{"compound": "amorphous ternary oxide containing gallium and zinc in a mole ratio of 5 to 1", "system": "O atom (neighbours Ga at 1.80 Å (which has 4 O), Ga at 1.82 Å (4 O), Zn at 1.97 Å (5 O)), defect-free, quenched sample 7, 1 eV broadening, energy scale calibrated to ZnO's measured peak", "method": "LAK with a full core hole on r2SCAN geometries", "remark": "not checked against measurements; a learned potential made the glass", "O K-edge absorption intensity at the top of peak 1 of 3 (as a cross section) [Mb]": 0.91, "σ_abs at O K-edge peak 2 of 3 [Mb]": 0.90, "oxygen K-edge X-ray absorption cross section at peak 3 of 3 [Mb]": 0.49}
{"compound": "a-InGaZnO4 (cooling rate 3 K/ps)", "system": "O atom (neighbours Ga at 1.92 Å (which has 5 O), Zn at 1.97 Å (3 O), In at 2.30 Å (5 O), In at 2.37 Å (6 O); 3.67 Å from the defect) at an O vacancy (charge +2; the missing O was bonded to 1 In, 1 Ga and 1 Zn; nearest metals Zn at 2.3 Å, Zn at 2.8 Å, Ga at 3.0 Å, Ga at 3.0 Å and In at 3.2 Å), 1 eV broadening, energy scale calibrated to ZnO's measured peak", "method": "r2SCAN with half a core hole", "remark": "not checked against measurements; a learned potential made the glass", "O K-edge absorption intensity at the top of peak 1 of 3 (as a cross section) [Mb]": 1.61, "σ_abs at O K-edge peak 2 of 3 [Mb]": 0.97, "oxygen K-edge X-ray absorption cross section at peak 3 of 3 [Mb]": 0.45}
{"compound": "amorphous In-Ga-Zn oxide (In:Ga:Zn = 2:3:1)", "system": "O atom (of a hydroxyl; neighbours Ga at 1.89 Å (which has 5 O), In at 2.10 Å (6 O), Zn at 2.27 Å (5 O); H at 0.990 Å; 0.99 Å from the defect) at interstitial H (charge +1; as a hydroxyl; nearest metals Ga at 2.4 Å, Ga at 2.5 Å, Ga at 2.6 Å, In at 2.8 Å and Zn at 2.8 Å), 1 eV broadening, energy scale calibrated to ZnO's measured peak", "method": "r2SCAN with a full core hole", "remark": "not checked against measurements; a learned potential made the glass", "O K-edge absorption intensity at the top of peak 1 of 2 (as a cross section) [Mb]": 0.87, "σ_abs at O K-edge peak 2 of 2 [Mb]": 1.31}
{"compound": "amorphous ternary oxide containing indium and zinc in a mole ratio of 5 to 1", "system": "O atom (neighbours In at 2.11 Å (which has 5 O), In at 2.13 Å (6 O), In at 2.30 Å (5 O), In at 2.38 Å (6 O); 1.7 Å from the defect) at an O vacancy (charge +2; the missing O was bonded to 3 In; nearest metals In at 2.0 Å, In at 2.3 Å, In at 2.7 Å, In at 3.2 Å and In at 3.3 Å), 1 eV broadening, energy scale calibrated to ZnO's measured peak", "method": "r2SCAN with a full core hole", "remark": "not checked against measurements; a learned potential made the glass", "O K-edge absorption intensity at the top of peak 1 of 4 (as a cross section) [Mb]": 1.19, "σ_abs at O K-edge peak 2 of 4 [Mb]": 0.69, "oxygen K-edge X-ray absorption cross section at peak 3 of 4 [Mb]": 0.60, "O K-edge absorption cross section at the 4th of 4 peaks [Mb]": 0.34}
{"compound": "amorphous In-Ga-Zn oxide (In:Ga:Zn = 3:2:1)", "system": "O atom (neighbours In at 2.07 Å (which has 5 O), In at 2.10 Å (4 O), In at 2.13 Å (5 O)), defect-free, quenched sample 2, 1 eV broadening, energy scale calibrated to ZnO's measured peak", "method": "r2SCAN with half a core hole", "remark": "not checked against measurements; a learned potential made the glass", "O K-edge absorption intensity at the top of peak 1 of 2 (as a cross section) [Mb]": 1.29, "σ_abs at O K-edge peak 2 of 2 [Mb]": 0.93}
{"compound": "amorphous ternary oxide containing indium and gallium in a mole ratio of 1 to 1", "system": "O atom (neighbours Ga at 1.88 Å (which has 4 O), In at 2.05 Å (4 O), In at 2.13 Å (5 O)), defect-free, quenched sample 7, 1 eV broadening, energy scale calibrated to ZnO's measured peak", "method": "LAK with a full core hole on r2SCAN geometries", "remark": "not checked against measurements; a learned potential made the glass", "O K-edge absorption intensity at the top of peak 1 of 2 (as a cross section) [Mb]": 1.26, "σ_abs at O K-edge peak 2 of 2 [Mb]": 0.74}
{"compound": "amorphous ternary oxide containing indium and gallium in a mole ratio of 1 to 2", "system": "O atom (neighbours Ga at 1.76 Å (which has 4 O), Ga at 1.77 Å (4 O)), defect-free, quenched sample 7, 1 eV broadening, energy scale calibrated to ZnO's measured peak", "method": "r2SCAN with half a core hole", "remark": "not checked against measurements; a learned potential made the glass", "O K-edge absorption intensity at the top of peak 1 of 3 (as a cross section) [Mb]": 1.04, "σ_abs at O K-edge peak 2 of 3 [Mb]": 1.08, "oxygen K-edge X-ray absorption cross section at peak 3 of 3 [Mb]": 0.46}
{"compound": "amorphous In-Ga-Zn-O (In:Ga:Zn = 2:2:1)", "system": "O atom (neighbours Ga at 1.85 Å (which has 4 O), Ga at 1.96 Å (5 O), In at 2.09 Å (6 O)), defect-free, quenched sample 6, 1 eV broadening, energy scale calibrated to ZnO's measured peak", "method": "LAK with a full core hole on r2SCAN geometries", "remark": "not checked against measurements; a learned potential made the glass", "O K-edge absorption intensity at the top of peak 1 of 4 (as a cross section) [Mb]": 1.10, "σ_abs at O K-edge peak 2 of 4 [Mb]": 0.82, "oxygen K-edge X-ray absorption cross section at peak 3 of 4 [Mb]": 0.65, "O K-edge absorption cross section at the 4th of 4 peaks [Mb]": 0.39}
{"compound": "amorphous-phase In2O3", "system": "O atom (neighbours In at 2.07 Å (which has 5 O), In at 2.15 Å (5 O), In at 2.21 Å (6 O), In at 2.30 Å (6 O)), defect-free, quenched sample 5, 1 eV broadening, energy scale calibrated to ZnO's measured peak", "method": "r2SCAN with half a core hole", "remark": "not checked against measurements; a learned potential made the glass", "O K-edge absorption intensity at the top of peak 1 of 2 (as a cross section) [Mb]": 1.03, "σ_abs at O K-edge peak 2 of 2 [Mb]": 0.81}
{"compound": "amorphous ternary oxide containing gallium and zinc in a mole ratio of 1 to 1", "system": "O atom (neighbours Ga at 1.87 Å (which has 4 O), Ga at 1.88 Å (4 O), Zn at 1.99 Å (4 O)), defect-free, quenched sample 6, 1 eV broadening, energy scale calibrated to ZnO's measured peak", "method": "LAK with a full core hole on r2SCAN geometries", "remark": "not checked against measurements; a learned potential made the glass", "O K-edge absorption intensity at the top of peak 1 of 2 (as a cross section) [Mb]": 1.07, "σ_abs at O K-edge peak 2 of 2 [Mb]": 1.00}
{"compound": "amorphous ternary oxide containing indium and zinc in a mole ratio of 2 to 1", "system": "O atom (of a hydroxyl; neighbours In at 2.25 Å (which has 5 O), In at 2.29 Å (6 O), In at 2.32 Å (6 O); H at 0.971 Å; 0.97 Å from the defect) at interstitial H (charge +1; as a hydroxyl; nearest metals Zn at 2.4 Å, In at 2.6 Å, Zn at 2.8 Å, In at 2.9 Å and In at 2.9 Å), 1 eV broadening, energy scale calibrated to ZnO's measured peak", "method": "r2SCAN with a full core hole", "remark": "not checked against measurements; a learned potential made the glass", "O K-edge absorption intensity at the top of peak 1 of 3 (as a cross section) [Mb]": 1.21, "σ_abs at O K-edge peak 2 of 3 [Mb]": 1.04, "oxygen K-edge X-ray absorption cross section at peak 3 of 3 [Mb]": 0.52}
{"compound": "amorphous In-Zn oxide (In:Zn = 1:3)", "system": "O atom (neighbours Zn at 1.90 Å (which has 4 O), Zn at 1.98 Å (4 O), Zn at 2.04 Å (4 O), Zn at 2.05 Å (5 O)), defect-free, quenched sample 5, 1 eV broadening, energy scale calibrated to ZnO's measured peak", "method": "r2SCAN with half a core hole", "remark": "not checked against measurements; a learned potential made the glass", "O K-edge absorption intensity at the top of peak 1 of 3 (as a cross section) [Mb]": 1.11, "σ_abs at O K-edge peak 2 of 3 [Mb]": 0.71, "oxygen K-edge X-ray absorption cross section at peak 3 of 3 [Mb]": 0.49}
{"compound": "amorphous In-Zn oxide (In:Zn = 1:2)", "system": "O atom (neighbours Zn at 1.95 Å (which has 4 O), Zn at 2.03 Å (4 O), In at 2.06 Å (6 O), Zn at 2.26 Å (5 O)), defect-free, quenched sample 7, 1 eV broadening, energy scale calibrated to ZnO's measured peak", "method": "r2SCAN with half a core hole", "remark": "not checked against measurements; a learned potential made the glass", "O K-edge absorption intensity at the top of peak 1 of 4 (as a cross section) [Mb]": 1.05, "σ_abs at O K-edge peak 2 of 4 [Mb]": 0.93, "oxygen K-edge X-ray absorption cross section at peak 3 of 4 [Mb]": 0.72, "O K-edge absorption cross section at the 4th of 4 peaks [Mb]": 0.49}
{"compound": "amorphous In-Ga-Zn-O (In:Ga:Zn = 10:1:1)", "system": "O atom (neighbours In at 2.15 Å (which has 5 O), In at 2.17 Å (6 O), In at 2.20 Å (6 O), In at 2.24 Å (6 O)), defect-free, quenched sample 7, 1 eV broadening, energy scale calibrated to ZnO's measured peak", "method": "r2SCAN with half a core hole", "remark": "not checked against measurements; a learned potential made the glass", "O K-edge absorption intensity at the top of peak 1 of 3 (as a cross section) [Mb]": 1.20, "σ_abs at O K-edge peak 2 of 3 [Mb]": 0.60, "oxygen K-edge X-ray absorption cross section at peak 3 of 3 [Mb]": 0.98}
{"compound": "amorphous In-Ga-Zn-O (In:Ga:Zn = 1:2:1)", "system": "O atom (neighbours Ga at 1.87 Å (which has 4 O), Zn at 2.08 Å (4 O), In at 2.18 Å (6 O), In at 2.40 Å (6 O); 2.6 Å from the defect) at an O vacancy (charge +2; the missing O was bonded to 1 In and 2 Ga; nearest metals In at 2.4 Å, Ga at 2.4 Å, Zn at 2.7 Å, Zn at 2.8 Å and Zn at 3.0 Å), 1 eV broadening, energy scale calibrated to ZnO's measured peak", "method": "LAK with a full core hole on r2SCAN geometries", "remark": "not checked against measurements; a learned potential made the glass", "O K-edge absorption intensity at the top of peak 1 of 2 (as a cross section) [Mb]": 1.18, "σ_abs at O K-edge peak 2 of 2 [Mb]": 0.88}
{"compound": "amorphous In-Ga-Zn-O (In:Ga:Zn = 1:4:1)", "system": "O atom (neighbours Ga at 1.83 Å (which has 4 O), Ga at 1.90 Å (4 O), Zn at 2.00 Å (4 O); 2.4 Å from the defect) at an O vacancy (charge +2; the missing O was bonded to 2 Ga and 1 Zn; nearest metals Ga at 2.3 Å, Zn at 2.4 Å, Ga at 2.6 Å, Ga at 3.5 Å and Ga at 3.6 Å), 1 eV broadening, energy scale calibrated to ZnO's measured peak", "method": "r2SCAN with half a core hole", "remark": "not checked against measurements; a learned potential made the glass", "O K-edge absorption intensity at the top of peak 1 of 4 (as a cross section) [Mb]": 1.09, "σ_abs at O K-edge peak 2 of 4 [Mb]": 1.21, "oxygen K-edge X-ray absorption cross section at peak 3 of 4 [Mb]": 0.57, "O K-edge absorption cross section at the 4th of 4 peaks [Mb]": 0.49}
{"compound": "amorphous ternary oxide containing indium and gallium in a mole ratio of 2 to 1", "system": "O atom (neighbours Ga at 1.87 Å (which has 5 O), In at 2.17 Å (6 O), In at 2.28 Å (6 O), In at 2.41 Å (6 O)), defect-free, quenched sample 8, 1 eV broadening, energy scale calibrated to ZnO's measured peak", "method": "LAK with a full core hole on r2SCAN geometries", "remark": "not checked against measurements; a learned potential made the glass", "O K-edge absorption intensity at the top of peak 1 of 2 (as a cross section) [Mb]": 1.58, "σ_abs at O K-edge peak 2 of 2 [Mb]": 0.69}
{"compound": "amorphous ternary oxide containing indium and gallium in a mole ratio of 3 to 1", "system": "O atom (neighbours Ga at 1.87 Å (which has 4 O), In at 2.19 Å (6 O), In at 2.33 Å (6 O), In at 2.46 Å (7 O)), defect-free, quenched sample 7, 1 eV broadening, energy scale calibrated to ZnO's measured peak", "method": "r2SCAN with a full core hole", "remark": "not checked against measurements; a learned potential made the glass", "O K-edge absorption intensity at the top of peak 1 of 2 (as a cross section) [Mb]": 1.26, "σ_abs at O K-edge peak 2 of 2 [Mb]": 1.06}